We ran r2SCAN+rVV10 on Al$_{2}$Ga$_{3}$In$_{2}$Sb$_{7}$ [Imm2] and found that its calculated widest gap near the Fermi level is 0.494 eV and its calculated gap between filled and empty levels is 0.494 eV.
We ran r²SCAN on a nanosheet of ZnSnTe$_{2}$ [P6$_{3}$mc] (1L nanosheet) (remark: doubtful) and found that its electron affinity is 4.7 eV.
We ran HSE on an Ir-for-Co substitution in ZnCoBa$_{2}$N [P4/mmm] (substitution level 1/6) and found that its density of states within about 0.4 eV of the Fermi level is 0.492 states/eV per atom.
When the (001) surface of Pd2B [Pnnm] (6.2 Å film) is calculated with DFT-LDA (remark: doubtful: it includes the strain energy of another functional's geometry), the surface energy is 2.4 J/m².